Simulation summary

harmonic transition-state theory on r²SCAN+rVV10//rev-vdW-DF2 gives the reaction Mo(OH)Cl4* → MoOCl4* + H* on Mo(321) (remark: the same calculation in rev-vdW-DF2 missed its lab check on barriers) a 200 °C forward rate constant, log10(k/s⁻¹) of 5.5, a 300 °C forward rate constant, log10(k/s⁻¹) of 6.9, a 400 °C forward rate constant, log10(k/s⁻¹) of 8.0 and a log10 of the reverse reaction rate per site in s⁻¹ at unit coverages and 300 °C of -3.9. harmonic transition-state theory on RPBE//rev-vdW-DF2 predicts that loss of the cyclic CCHCHCHCH ligand from adsorbed Ru(cyclo-CCHCHCHCH) to the Ru(0001) surface, leaving Ru* has a 200 °C forward rate constant, log10(k/s⁻¹) of 5.0, a 300 °C forward rate constant, log10(k/s⁻¹) of 6.5, a 400 °C forward rate constant, log10(k/s⁻¹) of 7.5 and a log10 of the reverse reaction rate per site in s⁻¹ at unit coverages and 300 °C of 9.8. harmonic transition-state theory on rev-vdW-DF2 predicts that the reaction CH3CNH* → CH2CNH* + H* on Rh(111) (remark: this method missed its lab check on barriers) has a 200 °C forward rate constant, log10(k/s⁻¹) of 5.3, a 300 °C forward rate constant, log10(k/s⁻¹) of 6.6, a 400 °C forward rate constant, log10(k/s⁻¹) of 7.5 and a log10 of the reverse reaction rate per site in s⁻¹ at unit coverages and 300 °C of 7.3.